Calculated properties

HSE06 predicts that Cd2GeTeSe3 (space group P1, No. 1) has a computed minimum direct band gap of 1.52 eV and a computed band gap including spin-orbit coupling of 1.42 eV.

HSE06 predicts that Hf3Sn7O20 (space group P2/m, No. 10) has a computed minimum direct band gap of 3.11 eV and a computed band gap including spin-orbit coupling of 3.11 eV.